otherwise Cl-covered Si(001)-2×1, reaction SiCl2(g) → SiCl2* (addition to dangling bonds; the Si atom bridges the two sites) at the two atoms of one dimer (bare Si and bare Si), 2.36 nm² cell; transition-state theory on HSE06-D3(BJ)//r2SCAN+rVV10 with a ωB97M-V cluster correction (remark: r2SCAN+rVV10 missed its lab check on barriers; a barrierless path may exist; a lower path may exist; the saddle may be that of another motion); log10(k/s⁻¹) from the adsorbed state at 400 °C: 11.5; log10(k/s⁻¹) from the adsorbed state at 600 °C: 11.8; log10(k/s⁻¹) from the adsorbed state at 800 °C: 12.1; log10(k/s⁻¹) from the adsorbed state at 1000 °C: 12.2
BCl3 adsorbed on bare α-Al2O3(0001), coverage 0.73 per nm², intact; r2SCAN+rVV10 (remark: at best metastable, as a reacted form is lower in r2SCAN+rVV10; a bond of the surface opens); shortest Cl-Al bond length between adsorbate and surface: 2.32 Å; shortest B-O bond length between adsorbate and surface: 1.39 Å; largest B-Cl bond length change upon adsorption: 0.261 Å
amorphous multicomponent oxide with In, Ga and Zn cations in a mole ratio of 4:1:1, In atom (bonded to 6 O; 2.57 Å from the defect) at interstitial H (charge +1; as a hydroxyl; nearest metals Ga at 2.4 Å, In at 2.6 Å, In at 2.6 Å, In at 2.9 Å and Ga at 3.2 Å); HSE06 on r2SCAN geometries (remark: such values missed their lab check, which had only other elements; a learned potential made the glass); nuclear quadrupole interaction constant C_Q(¹¹⁵In): 224 MHz
restructured bare (010) surface of β-Ga$_{2}$O$_{3}$ following adsorption of 10.2 hydrogen atoms per square nanometer, reaction H(g) → H(surface), 1.37 nm² cell; HSE06//r2SCAN+rVV10 (remark: not checked against measurements; a rebuilt layer, which a real surface needn't reach); mean reaction energy between zero coverage and this coverage: -2.79 eV